Computed values

gaseous B(SH), name: (sulfanyl)boron by binary-encounter-Bethe (BEB) theory on G0W0 levels//ωB97X-D3(BJ) (remark: not checked against measurements) → E(σ_max) for electron-impact ionization 61 eV
bare Ir(111) substrate, ordered monolayer of the amine C4H11N (R-NH2 → RNH2*, R = butyl) by rev-vdW-DF2 (remark: not checked against measurements; a thicker slab probably binds a little more strongly; a small difference, which magnifies errors) → differential reaction energy per molecule from 3.93 to 4.49 molecules/nm² (negative = favorable) -0.9 eV, differential reaction energy per molecule from 4.49 to 5.24 molecules/nm² (negative = favorable) -0.7 eV
ruthenium aluminide (RuAl) in Pm-3m, vacancy-assisted Be migration, on the Al sublattice, in a pair with one Al vacancy by optB86b-vdW on r2SCAN geometries (remark: the same calculation in r2SCAN missed its lab check; an upper bound; the vacancy wasn't relaxed in its final electronic state) → diffusion activation energy at constant vacancy concentration 2.84 eV
elementary step NH3(ads) → NH2(ads) + H(ads) on Mo(110) at a toluene precoverage of 1.1 nm⁻², A = 1.75 nm² by harmonic transition-state theory on rev-vdW-DF2 (remark: this method missed its lab check on clean surfaces' barriers) → log10 of the forward rate coefficient in s⁻¹ at 200 °C 6.7, log10 of the forward rate coefficient in s⁻¹ at 300 °C 7.6, log10 of the forward rate coefficient in s⁻¹ at 400 °C 8.3, 300 °C reverse rate constant per site at unit coverages, log10(k/s⁻¹) -0.7